Calculated properties

Calculations on Th2Sc3RbSe6 (#164) with r²SCAN yield a ρ of 6.55 g/cm³, an energy above the convex hull of competing phases of 39 meV per atom, an E_coh per atom of 5.11 eV per atom and a density of states at the Fermi energy of 0.45 per eV per atom.
With DFT-LDA, we obtain for Pt2PdY (#123) a ρ of 14.88 g/cm³, an energy above the convex hull of competing phases of -3 meV per atom and a density of states at the Fermi energy of 0.71 per eV per atom.
Calculations on Co2BaSi2 (#14) with r²SCAN yield a ρ of 5.73 g/cm³, an energy above the convex hull of competing phases of 49 meV per atom, an E_coh per atom of 4.55 eV per atom and a density of states at the Fermi energy of 0.44 per eV per atom.
With r²SCAN, we obtain for Zr6ON6 (R3m) a ρ of 6.84 g/cm³, an energy above the convex hull of competing phases of 93 meV per atom, an E_coh per atom of 7.09 eV per atom and a density of states at the Fermi energy of 0.05 per eV per atom.
Calculations on Sc16CsTe20 (#187) with GGA-PBEsol yield a ρ of 4.96 g/cm³, an energy above the convex hull of competing phases of 37 meV per atom and a density of states at the Fermi energy of 0.36 per eV per atom.
Calculations on Al2Mo (#71) with r²SCAN yield a ρ of 5.52 g/cm³, an energy above the convex hull of competing phases of 177 meV per atom, an E_coh per atom of 4.46 eV per atom and a density of states at the Fermi energy of 0.61 per eV per atom.
Experimentally, SrSi (CrB type (CaSi isotype), Cmcm) has a density of 3.47 g/cm³ (single crystal, X-ray density). With r²SCAN, we obtain for SrSi (#19) a ρ of 3.49 g/cm³, an energy above the convex hull of competing phases of 71 meV per atom and an E_coh per atom of 3.71 eV per atom.
Calculations on Pt2NiTe2 (#166) with r²SCAN yield a ρ of 12.29 g/cm³, an energy above the convex hull of competing phases of 103 meV per atom, an E_coh per atom of 4.33 eV per atom and a density of states at the Fermi energy of 0.43 per eV per atom.
Calculations on PbAl3Au2 (#166) with r²SCAN yield a ρ of 9.00 g/cm³, an E_coh per atom of 3.75 eV per atom and a density of states at the Fermi energy of 0.329 per eV per atom.
Calculations on ZrPa2N3 (#71) with r²SCAN yield a ρ of 11.04 g/cm³, an energy above the convex hull of competing phases of 374 meV per atom, an E_coh per atom of 6.93 eV per atom and a density of states at the Fermi energy of 0.84 per eV per atom.
With r²SCAN, we obtain for BeLi4O3 (#66) a ρ of 2.19 g/cm³, an energy above the convex hull of competing phases of 65 meV per atom and an E_coh per atom of 4.50 eV per atom.
With r²SCAN, we obtain for GaCo4Ge3 (#146) a ρ of 8.88 g/cm³, an energy above the convex hull of competing phases of 39 meV per atom, an E_coh per atom of 4.24 eV per atom and a density of states at the Fermi energy of 0.19 per eV per atom.
With MS2, we obtain for WNdN3 (#161) a ρ of 9.87 g/cm³.
Calculations on RbZnSb (P63/mmc) with r²SCAN+rVV10 yield a ρ of 4.58 g/cm³, an energy above the convex hull of competing phases of -94 meV per atom and an E_coh per atom of 2.25 eV per atom.
With r²SCAN, we obtain for Zr5C3N2 (#166) a ρ of 6.81 g/cm³, an energy above the convex hull of competing phases of 8 meV per atom, an E_coh per atom of 7.51 eV per atom and a density of states at the Fermi energy of 0.21 per eV per atom.
With r²SCAN, we obtain for MgCu3Ba6Li7Ge4Si2S24 (#1) a ρ of 3.38 g/cm³, an energy above the convex hull of competing phases of 29 meV per atom and an E_coh per atom of 4.17 eV per atom.
With r²SCAN, we obtain for Ga2Co3Ge2 (#166) a ρ of 8.55 g/cm³, an E_coh per atom of 4.02 eV per atom and a density of states at the Fermi energy of 0.231 per eV per atom.
With r²SCANh, we obtain for Cu16Si7As2Se23 (#1) a ρ of 5.28 g/cm³ and an energy above the convex hull of competing phases of 29 meV per atom.
Calculations on Nb16Sr6NaCsO32 (#6) with r²SCAN yield a ρ of 5.81 g/cm³, an energy above the convex hull of competing phases of 20 meV per atom and an E_coh per atom of 6.49 eV per atom.
With r²SCAN+U+rVV10, we obtain for V2TiLiF15 (#4) a ρ of 3.27 g/cm³ and an energy above the convex hull of competing phases of 27 meV per atom.
Calculations on Ba8MnFe3S16 (Pm) with r²SCAN+rVV10 yield a ρ of 4.25 g/cm³, an energy above the convex hull of competing phases of 29 meV per atom, an E_coh per atom of 4.70 eV per atom and a density of states at the Fermi energy of 0.08 per eV per atom.
Calculations on CuAu-ordered In0.5Ga0.5Sb with r²SCAN+rVV10 yield a ρ of 5.64 g/cm³, an energy above the convex hull of competing phases of 17 meV per atom and an E_coh per atom of 3.00 eV per atom.
With GGA-PBEsol, we obtain for CsPd2As2 (C2/m) a ρ of 6.41 g/cm³, an energy above the convex hull of competing phases of -44 meV per atom and a density of states at the Fermi energy of 0.29 per eV per atom.
In the lab, PdSb (P63/mmc) shows a density of 9.41 g/cm³ (sudburyite, X-ray density). Calculations on NiAs-type PdSb with r²SCAN+rVV10 yield a ρ of 9.31 g/cm³, an energy above the convex hull of competing phases of -28 meV per atom, an E_coh per atom of 4.05 eV per atom and a density of states at the Fermi energy of 0.40 per eV per atom.